DFT results

We ran DFT (PBEsol) on intermetallic ZrPd₂In (space group P6₃/mmc, No. 194) and found that its average volume per atom is 18.2 Å3/atom.